Simulation summary

- CdS (P63mc): r2SCAN + SOC intrinsic electron or hole concentration at 900 K 1.9e+15 cm^-3